{"compound": "In₄PAsSb₂", "space_group": "No. 160", "system": "at 1 GPa", "method": "r2SCAN", "remark": "without LO-TO splitting", "ω_max(Γ) [1/cm]": 305}
{"compound": "NiAgAl", "space_group": "No. 63", "system": "on the lattice of NiCuAl", "method": "PET-OMat-S (machine-learned potential)", "remark": "doubtful: it relaxed to a cell whose proportions differ from the given one's by over 8%; without LO-TO splitting", "ω_max(Γ) [1/cm]": 402}
{"compound": "Sr₂HgO₃", "space_group": "No. 166", "method": "MACE-MPA-0 (machine-learned potential)", "remark": "without LO-TO splitting", "ω_max(Γ) [1/cm]": 671}
{"compound": "Mg₃Cu₂In", "space_group": "No. 123", "system": "+0.75% biaxial strain in the (001) plane", "method": "PBEsol", "remark": "doubtful: the k-mesh, or the interpolation on it, may be too coarse; without LO-TO splitting", "ω_max(Γ) [1/cm]": 264}
{"compound": "Ti₃MoCuNi", "space_group": "No. 139", "system": "+2% biaxial strain in the (110) plane, other dimensions held", "method": "EAM (force field)", "remark": "without LO-TO splitting", "ω_max(Γ) [1/cm]": 268}
{"compound": "LiMgH₃", "space_group": "No. 161", "system": "+0.75% shear strain between [11-20] and [1-100]", "method": "r2SCAN", "remark": "without LO-TO splitting", "ω_max(Γ) [1/cm]": 1430}
{"compound": "Ag2HgCl2Br2", "space_group": "C2", "system": "+2.25% shear strain between [001] and [010]", "method": "PBEsol", "remark": "without LO-TO splitting", "ω_max(Γ) [1/cm]": 222}
{"compound": "CdPb₃Se₂STe", "space_group": "No. 8", "method": "r2SCAN", "remark": "without LO-TO splitting", "ω_max(Γ) [1/cm]": 265}
{"compound": "Cu2Sb-type manganese aluminum germanide", "space_group": "No. 129", "system": "-2% uniaxial strain along [001]", "method": "SevenNet-0 (machine-learned potential)", "remark": "without LO-TO splitting", "ω_max(Γ) [1/cm]": 298}
{"compound": "Rb₅AgO₂Te", "space_group": "No. 123", "method": "SevenNet-l3i5 (machine-learned potential)", "remark": "without LO-TO splitting", "ω_max(Γ) [1/cm]": 522}
{"compound": "La₂NiZn", "space_group": "No. 38", "method": "PET-OMat-S (machine-learned potential)", "remark": "without LO-TO splitting", "ω_max(Γ) [1/cm]": 170}
{"compound": "Zr₂Ag₃", "space_group": "No. 129", "method": "PBEsol", "remark": "without LO-TO splitting", "ω_max(Γ) [1/cm]": 219}
{"compound": "Al3PAs2", "space_group": "P3m1", "method": "PBEsol", "remark": "without LO-TO splitting", "ω_max(Γ) [1/cm]": 427}
{"compound": "Ta₂Pt", "space_group": "No. 139", "method": "PBEsol", "remark": "without LO-TO splitting", "ω_max(Γ) [1/cm]": 180}
{"compound": "In₂Te", "space_group": "No. 166", "method": "PBEsol", "remark": "without LO-TO splitting", "ω_max(Γ) [1/cm]": 124}
{"compound": "fluorite-type PtSn₂", "method": "HSE12s+SOC", "remark": "without LO-TO splitting", "ω_max(Γ) [1/cm]": 148}